Calculated properties

Compound  Symmetry  Theory  Remark  Result
CdMnO2Cl  P2_1/m, No. 11  r²SCAN+U shifted to the HSE06 gap  -  index of refraction at 589 nm along a principal axis tilted 23° from a 1.85; n at 589 nm along the indicatrix axis 12° from the crystallographic c axis 2.06; n_b(589 nm) 2.06
Fe3Cr2Si3O12  Cc  r²SCAN+U  -  energy separation between the spin-up and spin-down valence band maxima 0.22 eV; fully spin-polarised energy range at the bottom of the conduction band 0.15 eV
Na3Ca2SbO6  Fddd  r2SCAN  -  computed minimum direct band gap 3.68 eV; computed band gap in the presence of spin-orbit coupling 3.53 eV
MgRh14Cu  P4/mmm, No. 123  r2SCAN  -  heat of formation -0.03 eV/atom
CaRhSn2  Cmcm, No. 63  r2SCAN  metallic, and in good metals electrons carry most of the heat  electronic thermal conductivity κ_e at room temperature estimated using the Wiedemann-Franz law 38 W m-1 K-1; Pugh ratio (K/G) 1.95; longitudinal wave velocity 4.23 km/s; transverse elastic wave velocity v_t 2.33 km/s; Debye-averaged speed of sound 2.60 km/s; Debye temperature (Θ_D) 276 K; minimum lattice thermal conductivity 0.63 W m-1 K-1
Mg2In8Bi  P4/mmm, No. 123  r2SCAN  -  450 nm reflectance 86 %; 550 nm reflectance 86 %; 633 nm reflectance 86 %; 650 nm reflectance 86 %
C7H20ClO2PSi2  P-1, No. 2  r²SCAN+rVV10 shifted to the HSE06 gap  -  energy at which direct absorption first reaches 1 per micrometre 7.21 eV; computed onset–gap separation (E_onset − E_gap) 0.08 eV; energy at which direct absorption first reaches 10 per micrometre 7.44 eV; direct-transition absorption coefficient α(589 nm) 0.00 per μm; η_max of an ideal 0.5 μm thick solar cell (direct transitions only) 0.0 %
ordered AuIn0.5Ga1.5  P-4m2, No. 115  r2SCAN  -  computed band gap in the presence of spin-orbit coupling 0.00 eV